Calculated properties

compound & space group & method & remark & result \\
\hline
Cr7Ir & I4/mmm & AM05 & doubtful & net spin moment 0.30 μ_B/atom \\
Hf2Ge & I4/mcm & PBEsol & - & min. optical phonon freq. at Γ (imag. as negative) 94.67 1/cm \\
HfTa2Ge2Si4 & C222 & r2SCAN & - & formation enthalpy -0.39 eV atom⁻¹ \\
CsK2Br3 & Immm & r2SCAN & - & mass density 3.075 g/cc; mean distance to the closest neighbouring atom 3.327 angstrom; a-axis length 4.804 angstrom; unit-cell parameter b 6.942 angstrom; lattice parameter c 14.60 angstrom; shortest interatomic distance involving K 3.272 angstrom \\